Calculated properties

With HISS+SOC, we obtain for a (101) film of HfPt2 (about 13 Å thick ({301} on the underlying tetragonal axes)) a work function of 4.74 eV.
With DFT-LDA, we obtain for the cobalt silver antimonide Co2AgSb4 (C2/m, no. 12) a density of states within about 0.4 eV of the Fermi level of 0.530 states/eV per atom.
With HSE, we obtain for a neutral O vacancy (next to 4 Cd and 2 Zn) in magnesium cadmium zinc oxide Mg2CdZnO4 (P4/mmm, no. 123) (32-site supercell) a calculated widest gap near the Fermi level of 1.226 eV and a calculated gap between filled and empty levels of 1.226 eV.
Calculations on Zn3Cd3S5Se (P1, no. 1) with DFT-LDA yield a calculated widest gap near the Fermi level of 0.752 eV and a calculated gap between filled and empty levels of 0.752 eV.
With MS-PBEl, we obtain for the (010) surface of Cu2HgSiSSe3 (Cm) (8.0 Å film) (remark: doubtful: it includes the strain energy of another functional's geometry) a surface energy of 0.26 J/m².
Calculations on the manganese cobalt phosphide MnCoP6 (C2/m, no. 12) with r²SCAN yield a density of states within about 0.4 eV of the Fermi level of 0.271 states/eV per atom, a spin polarisation near the Fermi level of -90.21 % and a largest spin moment on one atom of 2.167 μB.
Calculations on a neutral O vacancy (3-fold site) in potassium hafnium oxide KHfO3 (C2/m, no. 12) (pure-element reservoirs, 40-atom supercell) with MACE-MPA-0 (machine-learned potential) yield a formation energy of 5.30 eV.
With vdW-DF2, we obtain for Zn substituting for Pt in Hf2V3Pt (R-3m) (1 in 4) a density of states within about 0.4 eV of the Fermi level of 1.020 states/eV per atom.
Calculations on Ca at the Zr position in zirconium cobalt germanide Zr4Co7Ge6 (Im-3m, no. 229) (sublattice concentration 1/8) with r²SCAN (remark: doubtful: the average over energy may be far from the value at the Fermi level itself, and can even change the other way) yield a density of states within about 0.4 eV of the Fermi level of 0.410 states/eV per atom.
Calculations on the (1 1 0) facet of indium aluminum phosphide In2AlP3 (Cmc2_1, no. 36) (4.0 Å thin film) with HSE yield a calculated band gap of 2.93 eV.
With r²SCAN, we obtain for the (1 1 0) facet of intermetallic ScHfRuCo (P4mm, no. 99) (4.5 Å thin film) a density of states within about 0.2 eV of the Fermi level of 0.831 states/eV per atom, a spin polarisation near the Fermi level of -25.32 % and a largest spin moment on one atom of 1.501 μB.
With OFR2, we obtain for NiAl8 (I4/mmm) a density of states within about 0.4 eV of the Fermi level of 0.427 states/eV per atom.
Calculations on the sodium titanium chloride NaTi2Cl6 (P-31m, no. 162) with PBEsol+U yield a largest spin moment on one atom of 1.413 μB.
Calculations on Bi at the Y position (3-fold site) in yttrium indium nitride Y3InN2 (P6_3/mmc, no. 194) (sublattice concentration 1/18) with GGA-PBEsol yield a density of states within about 0.4 eV of the Fermi level of 0.370 states/eV per atom.
Calculations on the niobium molybdenum aluminum carbide Nb3MoAl2C2 (P3m1, no. 156) with PET-OMat-S (machine-learned potential) yield a formation energy of -0.45 eV per atom.
Calculations on AlIn2NAs2 (I-4m2, no. 119) with GGA-PBEsol yield a formation energy of -0.08 eV per atom.
Calculations on the titanium selenide Ti3Se (Pm-3n, no. 223) with optB88-vdW yield a formation energy of -0.36 eV per atom.
With r2SCAN+SOC, we obtain for the (1 0 0) facet of HfCs2Cl4Br2 (C2/m, no. 12) (6.4 Å thin film) a calculated band gap of 4.10 eV.
With r²SCAN, we obtain for the (0 0 1) facet of sodium molybdenum fluoride NaMoF6 (Fm-3m, no. 225) (8.4 Å thin film) a largest spin moment on one atom of 0.584 μB.
With DFT-LDA, we obtain for Cd at the Cu position in silver copper vanadium telluride Ag2CuVTe4 (P-42m, no. 111) (sublattice concentration 1/4) a net spin moment of the cell of 1 μB and a largest spin moment on one atom of 0.876 μB.
With r²SCAN, we obtain for intermetallic Fe2PdNi5 (Pbam, no. 55) a calculated band gap of 0.00 eV.
With rVV10, we obtain for vanadium at the Sb position in SnSb2Te4 (R-3m, no. 166) (sublattice concentration 1/8) a largest spin moment on one atom of 2.230 μB.
With r²SCAN, we obtain for intermetallic HfMn4Al (F-43m, no. 216) a density of states within about 0.4 eV of the Fermi level of 1.028 states/eV per atom, a spin polarisation near the Fermi level of 26.82 % and a largest spin moment on one atom of 1.036 μB.
With r²SCAN, we obtain for a neutral Ge vacancy (site 3 of 5) in SnGe5Si8 (R3m) (42-atom cell, from the pure elements) (remark: doubtful: a label or description may not fit the structure that was computed) a formation energy of 1.36 eV.